rev-vdW-DF2 gives Si-terminated PtSi(011) with one Pt atom 4.0 Å below the surface replaced by Ti (indexed with b < a < c) (remark: this method missed its lab check on pure metals) a substitution energy (Ti taken from solid Ti, Pt returned to solid Pt) of 0.25 eV.
scalar-relativistic MP2 predicts that an isolated pair of neutral In and Xe atoms (lowest electronic state found, head-on collision, by centre-of-mass energy) (remark: not checked against measurements) has a distance of closest approach (at 1 eV) of 2.651 Å, a distance of closest approach (at 3 eV) of 2.321 Å, a distance of closest approach (at 10 eV) of 1.947 Å, a distance of closest approach (at 30 eV) of 1.614 Å, a distance of closest approach (at 100 eV) of 1.275 Å and a distance of closest approach (at 300 eV) of 1.009 Å.
rev-vdW-DF2 predicts that SiN(C(CH3)(NCH(CH3)2))(CH(CH3)2) adsorbed on a NiSi2(111) slab terminated by Si atoms has a net Bader charge on the adsorbate of -0.23 e, a work function change on adsorption (one adsorbate per 1.54 nm²) of -1.42 eV and a highest harmonic wavenumber of the adsorbate of 3180 cm-1.
optB88-vdW//rev-vdW-DF2 predicts that TiI3 adsorbed on Si-terminated TiSi(210) (axes b < c < a) (remark: the same calculation in rev-vdW-DF2 missed its lab check on binding energies) has a harmonic free energy of adsorption at 10 Pa (200 °C) of -2.25 eV, a harmonic free energy of adsorption at 10 Pa (300 °C) of -1.96 eV and a harmonic free energy of adsorption at 10 Pa (400 °C) of -1.67 eV.
ωB97M-V/C-PCM//B3LYP-D4 gives the aqueous cleavage of the Si-O bond of Si(OH)3-OH by HF2⁻ with NH4⁺ (explicit solvation by 3 extra waters, 1 molar etchant in preassociated form, associative channel) (remark: this method missed its lab check; the change with temperature is unreliable) a log10 of the Eyring rate per bond in s⁻¹ (80 °C, 1 mol/L of preassociated etchant) of 4.0.
DFT-r2SCAN predicts that a Ga atom (bonded to 4 O; 2.77 Å from the defect) at interstitial H (charge +1; as a hydroxyl; nearest metals In at 2.5 Å, In at 2.7 Å, In at 2.7 Å, Ga at 2.7 Å and Ga at 2.8 Å) in amorphous InGaZnO4 (remark: not checked against measurements; a learned potential made the glass; without the cell's charged background, about 0.2 eV higher per unit of positive charge; with the core hole its sign may differ) has an initial-state Ga 1s binding-energy shift (relative to its element's mean in the defect-free film) of -0.12 eV and an initial-state Ga 1s binding-energy shift (relative to the same atom without the defect) of 0.10 eV.
optB88-vdW//rev-vdW-DF2 predicts that the reaction CH2* → CH* + H* on Al/Rh-terminated RhAl(110) (remark: not checked against measurements) has a reaction energy (each species adsorbed separately) of -0.03 eV.
r²SCAN + transition-state theory with a kT/h prefactor gives regular silicon-oxygen bond near the interface of amorphous HfO2 on amorphous SiO2 (1.3 Å into the amorphous SiO2 from interface 1, total charge 0, reaction: Si-O + a free H atom → Si• + H-O) (remark: one path at one site in one model; the bonds that change differ from those named; the path may cross electronic states; an end point may not be fully relaxed; more than one step, with one saddle converged; not checked against measurements) a log10 of the zero-point-corrected forward rate per second (at 125 °C) of -12.4 and a log10 of the zero-point-corrected forward rate per second (at 400 °C) of -1.8.
HSE06 on r²SCAN geometries gives an O atom (bonded to 3 Ga; 3.69 Å from the defect) at an O vacancy holding one H (charge +1; as H on metal; the missing O was bonded to 3 Ga; nearest metals Ga at 1.8 Å, Ga at 2.0 Å, Ga at 2.3 Å, Ga at 3.1 Å and Ga at 3.2 Å) in Ga2O3 (amorphous) (remark: such values missed their lab check; a learned potential made the glass) a quadrupole coupling C_Q of ¹⁷O of 5.53 MHz.
DFT-r2SCAN predicts that the substitutional-interstitial Ti-N pair (Ti on the Al site) in aluminum [Fm-3m] (separated by 1.92 Å, 3 host atoms adjacent to both, 3 Al around N, 108-site supercell) has a change in the relaxation volume on pairing of 1.2 Å³, a largest displacement of a host atom of 0.17 Å, a Bader charge of Ti of 1.14 e, a shortest Ti-Al distance of 2.81 Å, a displacement of Ti off the lattice site of 0.04 Å and a Bader charge of N of -2.26 e.
RPBE gives an isolated Ir adatom on Mo(110) under 1.5% biaxial compressive strain (remark: not checked against measurements) a hopping diffusion barrier in the easiest direction of 0.745 eV.
HSE06 ΔSCF on r²SCAN+rVV10 geometries predicts that a surface W atom (bonded to 5 O; 2.4 Å below the surface's top heavy atom; one of 4 alike) of bare (001) surface of monoclinic WO3 (remark: its lab check passed, but had no case like this; its calibration, in a metal, may not carry over; functionals disagree widely; less sure for a transition metal in a compound) has a core-level W 4f7/2 binding energy (from the vacuum level, calibrated to one measured line) of 42.62 eV.
B2GP-PLYP-D3(BJ)//ωB97X-D3(BJ) predicts that gaseous AsO(OH)2 (name: dihydroxooxoarsenic) (remark: not checked against measurements) has a vertical ionization energy of 10.59 eV, an adiabatic ionization energy of 8.86 eV, a vertical electron affinity of 2.71 eV, an adiabatic electron affinity of 3.41 eV and an anion vertical detachment energy of 3.84 eV.
RPBE ΔSCF on r²SCAN+rVV10 geometries gives a C atom (in CH2; bonded to 2 H, and to 3 Ru of the surface) of the adsorbed product of the step Me* → CH2* + H* (earlier: Me is adsorbed alone) on bare Ru(0001) (coverage 0.99 per nm²) (remark: not checked against measurements; the product may have lower forms) a core-level C 1s binding-energy shift (relative to C bonded to 4 H in gaseous CH4, after adding the adsorbate-free surface's work function) of -2.37 eV.
BEEF-vdW on rescaled rev-vdW-DF2 geometries gives Mo in place of one Ti atom 4.7 Å below the Si-terminated C54-TiSi2(111) surface (axes a < b < c) (remark: the same calculation in rev-vdW-DF2 missed its lab check on pure metals; the clean surface is partly reconstructed) a substitution energy (Mo taken from solid Mo, Ti returned to solid Ti) of 0.30 eV.
HSE06 on r²SCAN geometries gives Al2O3 [R-3c] (corundum-type structure, in compression along [10-10], other stresses relaxed) (remark: past the first instability in r2SCAN; on a coarse k-mesh that may miss the band edges) a band gap (at r2SCAN's highest stress) of 3.25 eV.
DFT-r2SCAN gives ZrO2 in the tetragonal P42/nmc phase with 6.25% tellurium substitution on the cation sublattice (σ = 0, single SQS configuration, Zr30Te2O64) (remark: not checked against measurements) a mean optical permittivity of 5.17.
TASK gives a near-interface Al_In defect in a-Al2O3/In2O3(001) (bixbyite) (6.6 Å past interface 1 into the bixbyite In2O3) (remark: one site in one model; one charge is only metastable; the same calculation in HSE06 missed its lab check) a transition level above valence band of bixbyite In2O3 (+1/0) of -0.09 eV.
r²SCAN+rVV10 gives the band of the antisymmetric Si-C stretch of CH3 bonded to Si (mixed with the rock of CH3 bonded to Si; one mode per cell) at the reacting site after the step O-H* + SiMe3(NMe2) → O-SiMe3* + HNMe2 on hydroxylated MgO(111), with 13.1 bridging OH per nm² (0.9 nm² cell) (remark: the product may have lower forms) a mean length of the stretching bonds of 1.890 Å, a Cartesian force constant between the bond's two atoms (along the bond) of 13.3 eV/Å² and a share of the named motion in the band of 60 %.
harmonic transition-state theory on r²SCAN+rVV10//rev-vdW-DF2 predicts that PF3_ad → PF2_ad + F_ad on IrSi (011) (Si-terminated, axes b < a < c) (remark: the same calculation in rev-vdW-DF2 missed its lab check on barriers) has a log10 of the forward rate constant in s⁻¹ (200 °C) of 7.7, a log10 of the forward rate constant in s⁻¹ (300 °C) of 8.4, a log10 of the forward rate constant in s⁻¹ (400 °C) of 9.0, a log10 of the backward rate constant in s⁻¹ (300 °C, per site at unit coverages) of -2.4 and a log10 of the reaction probability per collision from the gas (300 °C) of 0.0.
r²SCAN ΔSCF on r²SCAN+rVV10 geometries gives a C atom (bonded to 2 H and C; one of 2 alike) of gaseous ethylene (C2H4) (molecule in isolation) a core-level C 1s binding energy (from the vacuum level, calibrated to one measured line) of 290.83 eV, a core-level C 1s binding-energy shift (relative to C bonded to 4 H in gaseous CH4) of -0.01 eV, an initial-state part of the C 1s shift (relative to C bonded to 4 H in gaseous CH4) of 0.60 eV and a final-state (screening) part of the C 1s shift (relative to C bonded to 4 H in gaseous CH4) of -0.61 eV.
RPBE//r²SCAN+rVV10 gives the etch step (*Ge)SiCl3 + Cl(g) → *Ge• + SiCl4(g) (Cl• breaking the last Si-Ge back bond, from the Si side; once the site has reacted with 2 Cl2; Ge in place of three of the site's Si neighbours) on Si(100)-(2×1), with one Cl on each dimer atom (1.18 nm² cell) (remark: not checked against measurements; includes the strain of a crowded layer; other bonds change too; without the halogen atom's spin-orbit coupling) a reaction energy (from the separated reactants to the separated products) of -5.86 eV and a reaction energy (from the separated reactants to the adsorbed products, before desorption) of -5.67 eV.
ωB97M-V//ωB97X-D3(BJ) gives the gas-phase dissociation Zr(SH)2 → Zr(SH) + SH (remark: not checked against measurements; a ground state's spin is unsure) a bond dissociation energy at 0 K of 4.10 eV.
binary-encounter-Bethe (BEB) theory on Hartree-Fock orbitals with an ωB97M-V threshold predicts that gaseous SnMeI2 (name: diiodo(methyl)tin) (remark: not checked against measurements) has a peak total electron-impact ionization cross section of 17.4 Å² and an electron energy at the peak of the ionization cross section of 55 eV.